Q: What does PBE give for arsenic substituting for sulfur (As_S) (site 1 of 5) in a sheet of Hf2Zr3S10 (5% As-doped)?
A: The WF is 6.01 eV.

Task: estimate the LDA result for the (001) surface of B20 RuGe (P213) (12.2 Å film).
Answer: WF 4.88 eV

Task: estimate the PBE result for a film with its surfaces parallel to the (001) planes of HfZrSi2 (about 12 Å thick, orientation given in the ordered crystal's axes, with scandium in place of the outermost zirconium).
Answer: WF 3.13 eV

Task: estimate the r2SCAN result for the (010) surface of Ta2WMoSi8 (Cmm2) (8.0 Å film).
Answer: WF 4.36 eV